DFT results

## MgHfZrPd (space group P4mm)
PBEsol results
remark: without LO-TO splitting
maximum zone-center phonon frequency (no LO-TO splitting): 264 cm-1

## SrMgAgSn2 (space group I-4m2)
HSE03 results
calculated energy gap: 0.00 eV

## Li2TeF6 (space group P-31m, no. 162)
SevenNet-l3i5+D3(BJ) (machine-learned potential) results
lowest ω_opt(Γ) (< 0 if imaginary): 77.17 cm-1

## ordered Sr0.5Ca0.5 (space group R-3m, no. 166), at the lattice parameters of BaCa
HSE03 results
calculated energy gap: 0.00 eV

## TiGeO4 (space group I-4m2, no. 119), at the lattice parameters of TiSnO4
r2SCAN results
remark: without LO-TO splitting
maximum zone-center phonon frequency (no LO-TO splitting): 620 cm-1

## Cd2Ge (space group Fm-3m)
PBEsol results
heat of formation: 0.10 eV/atom

## Au-Al compound AuAl (space group P6/mmm, no. 191)
PBEsol results
atomic volume: 19.1 A^3/atom

## CN (space group Pnnm), +1% uniaxial strain along [010], other dimensions held
HSE06 results
calculated energy gap: 5.31 eV